Formula & Space group & Method & Remark & Total magnetic moment per atom [Bohr magnetons per atom] \\
\hline
hexagonal mercury oxide & - & r2SCAN+D4 & - & 0.00 \\
Ta3Sn & Cmcm, #63 & DFT (PBEsol) & - & 0.00 \\
TaSiP & P4/nmm, #129 & r2SCAN meta-GGA & - & 0.00 \\
Rb6In23Sb17 & P3, #143 & r2SCAN+rVV10 & - & 0.00 \\
InTe (indium(II) telluride) & P6_3/mmc, #194 & HSE06+D3 & - & 0.00 \\
VWN2 & Pbcm, #57 & r2SCAN meta-GGA & the magnetic order is undecided & 0.00 \\
La2CuFeO6 & R-3, #148 & r2SCAN+U & - & 0.30 \\
Al2BiAs & I-42d & HSE06+D3 & - & 0.00 \\